Simulation summary

formula, symmetry, functional, calculated density [g/cm3], formation energy ΔE_cp relative to the most competing phases [meV per atom], electronic DOS g(E_F) [per eV per atom], experiment
Cu2Sb-type ZnMnSb, "P4/nmm, tetragonal", DFT-r2SCAN, 7.05, 42, 0.40, "density 7.11 g/cm³ (ZrSiSe type, refined occupancies Mn 0.889, Zn 0.942, X-ray diffraction)"